DFT results

When Ru substituting for Fe in FePt2Cu (space group Pmmm) (1 in 8) is calculated with r2SCAN meta-GGA (remark: doubtful), the ΔE$_{sub}$ is 1.50 eV.
We ran HSE06 hybrid DFT on ZrScGe (001) (space group #129) (film thickness 7.5 Å) and found that its theoretical E$_{g}$ is 0.00 eV.
We ran MACE-MPA-0 (machine-learned potential) on PtCo$_{4}$Ru$_{2}$GeSi$_{4}$ (space group #107) and found that its E$_{f}$ is -0.40 eV per atom.
We ran r2SCAN+SOC on GaIn$_{3}$P$_{3}$Sb (010) (space group #38) (film thickness 20.9 Å) (remark: doubtful: it includes the strain energy of another functional's geometry) and found that its surface formation energy is 0.75 J/m².
We ran HISS on a (100) surface slab of Al$_{2}$Ga$_{2}$Mn$_{3}$ (approximately 8 Å thick, indexed in the ordered unit cell, with Tl on the outermost Al sites) (remark: doubtful) and found that its work function is 4.34 eV.
We ran HSE06 hybrid DFT on SrHOBr (11-20) (space group #186) (film thickness 4.1 Å) and found that its surface formation energy is 0.36 J/m².
We ran rVV10 on aluminum substituting for tin in SnZrS$_{2}$Se$_{2}$ (space group #2) (1/4 substitution) and found that its ΔE$_{sub}$ is -0.77 eV.
When neutral silicon on the germanium site (site 2 of 2) in ZrGe$_{2}$Si$_{3}$N$_{8}$ (space group #9) (simulation box of 28 atoms) is calculated with HSE06 hybrid DFT, the avg. 1NN radial relaxation around the defect (+ outward, − inward) is -0.086 Å and the maximum atomic displacement in the host lattice is 0.102 Å.
When a neutral zinc-site vacancy (site 2 of 3) in Al$_{3}$Zn$_{4}$MgCa$_{2}$ (space group #115) (simulation box of 30 atoms) is calculated with HSE06 hybrid DFT, the mean density of states in a window of roughly ±0.4 eV centred on E$_{F}$ is 0.380 states/eV per atom.
When gallium substituting for aluminum (13-fold site) in Al$_{9}$Mn$_{3}$Si (space group #194) (1/18 substitution) is calculated with PET-OMat-S (machine-learned potential), the ΔE$_{sub}$ is 0.34 eV.
We ran DFT (PBEsol) on Ga$_{2}$Al$_{4}$FeY$_{2}$ (space group #139) and found that its volume is 17.7 Å³ per atom.
When Al$_{2}$InP$_{2}$As (10-10) (space group #186) (film thickness 10.4 Å) is calculated with r2SCAN meta-GGA, the surface formation energy is 0.65 J/m².
When ZnCd$_{4}$Te$_{5}$ (010) (space group #8) (film thickness 9.0 Å) is calculated with r2SCAN meta-GGA, the E$_{vac}$ − E$_{CBM}$ is 3.62 eV.
We ran DFT (PBEsol) on gold substituting for copper in stannite-type SnCdCu$_{2}$S$_{4}$ (1/8 substitution) and found that its ΔE$_{sub}$ is 0.88 eV.
We ran HSE06 hybrid DFT on neutral silver on the antimony site in AgNaRbSb (space group #11) (simulation box of 32 atoms) and found that its theoretical HOMO-LUMO gap is 0.000 eV.
When Zn$_{2}$HgMgTeSe$_{3}$ (space group #1) is calculated with HSE06 hybrid DFT, the VRH shear modulus G is 20.93 GPa, the Young's modulus E in the Hill approximation is 55.32 GPa, the ΔE$_{mix}$ vs. I-4 MgHgZn$_{2}$Te$_{4}$ and I-4 MgHgZn$_{2}$Se$_{4}$ is 10.37 meV atom⁻¹, the Poisson's ratio (Voigt–Reuss–Hill average) is 0.321, the polycrystalline longitudinal elastic wave velocity v$_{l}$ is 3.780 km/s and the shear sound speed (polycrystalline) is 1.939 km/s.